Simulation summary

protolysis reaction TaCl₅(g) + (CH₃)₂NNH₂(g) → Ta(CH₃N(CH₃)NH)Cl₄(g) + HCl(g) by ωB97M-V//ωB97X-D3(BJ) (remark: this method missed its lab check on activation energies) → activation enthalpy at 298 K relative to the separated reactants on the singlet surface -9.1 kJ mol⁻¹
gas-phase reaction AsH2(iPr) → AsH + C3H8 by ωB97M-V (remark: not checked against measurements; the products need a change of spin) → single-step enthalpy barrier at 298 K 197.8 kJ mol⁻¹, GTS − G_reactants at 298 K and 1 bar, single step 199 kJ mol⁻¹, GTS − G_reactants at 500 K and 1 bar, single step 200 kJ mol⁻¹, GTS − G_reactants at 700 K and 1 bar, single step 201 kJ mol⁻¹, single-step entropy of the transition state relative to the reactants at 298 K and 1 bar -3 J/(mol K)
the gas-phase abstraction WF6 + SiCl3 → WF5 + SiCl3F by r²SCAN-D4//ωB97X-D3(BJ) (remark: the same calculation in ωB97M-V missed its lab check on activation energies; strong spin-orbit coupling is left out) → enthalpy of the doublet transition state relative to the separated reactants at 298 K -1.8 kJ mol⁻¹
gas-phase reaction HfCp2Me2 + H2O → HfCpMe2(OH) + CpH by ωB97M(2)//PBE0-D3(BJ) (remark: not checked against measurements; the barrier from the reactants' complex may be much higher) → ΔH‡ (298 K), one step, relative to separated reactants 101.4 kJ mol⁻¹
the gas-phase reaction Hf(CH3O)(MeCp)2(CH3) + SiH3NHSiH3 → Hf(N(SiH3)2)(CH3O)(MeCp)(CH3) + MeCpH, second reactant: a molecular model of an imide bridge; surface modeled: silicon nitride; MeCpH: 1-methylcyclopentadiene by r²SCAN-D4//ωB97X-D3(BJ) (remark: not checked against measurements) → activation enthalpy at 298 K relative to the separated reactants on the singlet surface 95.5 kJ mol⁻¹
the gas-phase reaction SiH3(OSiMe3) → SiH2 + SiMe3(OH) by r²SCAN-D4//PBE0-D3(BJ) (remark: not checked against measurements; the saddle lies below the separated products) → single-step enthalpy barrier at 298 K 318.2 kJ mol⁻¹
gas-phase reaction AlMe2(NEtMe) → AlMe2(NHMe) + C2H4 by ωB97M(2)//ωB97M-V (remark: not checked against measurements) → single-step enthalpy barrier at 298 K 297.1 kJ mol⁻¹
Mo(N(CH₃)₂)3(SiH₃) + HN(CH₃)₂ product channel of the gas-phase Mo(N(CH₃)₂)4 + SiH₄ reaction by PBE0-D3(BJ)//ωB97X-D3(BJ) (ωB97X-V for some structures) (remark: not checked against measurements) → activation enthalpy at 298 K relative to the separated reactants on the singlet surface 99.3 kJ mol⁻¹
gas-phase reaction GaMe2Et → GaHMe2 + C2H4 by ωB97M(2)//PBE0-D3(BJ) (remark: the same calculation in ωB97M-V missed its lab check) → single-step enthalpy barrier at 298 K 150.2 kJ mol⁻¹
the gas-phase reaction AlH2(Me-amd) → AlH(CH3NC(CH2)NCH3) + H2, Me-amd: N,N'-dimethylacetamidinate by PBE0-D3(BJ) (remark: the same calculation in ωB97M-V missed its lab check on main-group barriers) → single-step activation enthalpy at 298 K 201.0 kJ mol⁻¹, entropy change on activation at 298 K and 1 bar, one step -42 J/(mol K)
the gas-phase reaction MoOCl4 + Si(OOH)(OSiH3)3 → MoO(OOSi(OSiH3)3)Cl3 + HCl, second reactant: a molecular model of a hydroperoxide; surface modeled: silica by PBE0-D3(BJ)//ωB97X-D3(BJ) (remark: not checked against measurements) → activation enthalpy at 298 K relative to the separated reactants on the singlet surface 3.5 kJ mol⁻¹
gas-phase reaction Al(CH2CHCH2)(N(CH3)2)2 → AlH(CH2CHCH2)(N(CH3)2) + CH3NCH2 by r²SCAN+rVV10//PBE0-D3(BJ) (remark: the same calculation in ωB97M-V missed its lab check on main-group barriers; the saddle lies below the separated products) → single-step activation enthalpy at 298 K 153.1 kJ mol⁻¹
gas-phase reaction AlH2(EtCp) → AlH2(CH3) + cyclo[C(CH2)CHCHCHCH] by optB88-vdW//PBE0-D3(BJ) (remark: the same calculation in ωB97M-V missed its lab check on main-group barriers; a bond opens before this saddle, over an unknown barrier) → single-step activation enthalpy at 298 K 164.8 kJ mol⁻¹
protolysis reaction RhCl(CO)₂(g) + (CH₃)₂NNH₂(g) → Rh(CH₃N(CH₃)NH)(CO)₂(g) + HCl(g) by PBE0-D3(BJ)//ωB97X-D3(BJ) (remark: the same calculation in ωB97M-V missed its lab check on activation energies; the saddle lies below the separated products) → activation enthalpy at 298 K relative to the separated reactants on the singlet surface -54.6 kJ mol⁻¹
the gas-phase reaction Ge(NMe2)4 + H2S → Ge(NMe2)3(SH) + HNMe2 by ωB97M(2)//PBE0-D3(BJ) (remark: not checked against measurements; the barrier from the reactants' complex may be much higher) → ΔH‡ (298 K), one step, relative to separated reactants 61.6 kJ mol⁻¹
the gas-phase ligand exchange NbCl5 + SiH2Cl2 → NbHCl4 + SiHCl3 by ωB97M-V//ωB97X-D3(BJ) (remark: not checked against measurements) → activation enthalpy at 298 K relative to the separated reactants on the singlet surface 61.8 kJ mol⁻¹